Crystal  Symmetry  Case  Functional  Result
orthorhombic CaTi₂O₄  Cmcm, no. 63  -  r2SCAN  elongation of the crystal's equilibrium form 1.28; flatness of the equilibrium crystal habit 1.008; surface energy weighted by Wulff facet area fractions 1.20 J m⁻²; E_f of a 5 nm nanoparticle -3.125 eV atom⁻¹
orthorhombic La₃AlO₆  Cmc2₁, no. 36  neutral missing O atom, oxygen-rich environment  r2SCAN  energy of formation 6.42 eV
RbVO3  Pbcm  -  r2SCAN  STH level depth 1.64 eV; stabilisation energy of the self-trapped hole relative to the delocalised hole 0.67 eV
monoclinic Ag₂P₃  C2/m, no. 12  (001)-oriented surface  r2SCAN  surface energy 0.71 J m⁻²
triclinic Mg₈Hg₃ZrS₁₂  P1, no. 1  -  HSE06  theoretical band gap 1.51 eV
monoclinic Ho₂Nb₃Si₄  P2₁/c, no. 14  -  r2SCAN  mass per unit volume 7.46 g/cm3; formation energy ΔEcp relative to the most competing phases -81 meV/atom; total DOS at the Fermi energy 0.45 per eV per atom
orthorhombic Ba₂CuSi  Amm2, no. 38  -  r2SCAN  mass per unit volume 4.90 g/cm3; formation energy ΔEcp relative to the most competing phases 47 meV/atom; E_coh per atom 3.45 eV atom⁻¹; total DOS at the Fermi energy 0.65 per eV per atom
orthorhombic Cs₂HfSe₃  Cmcm, no. 63  neutral missing Se atom  r²SCAN+rVV10  vacancy-induced change in total magnetic moment 0.00 Bohr magnetons